* Mg2SO in Cmmm, no. 65: SCAN+rVV10 energy of mixing from MgS and MgO in the P42/mnm structure 73.22 meV/atom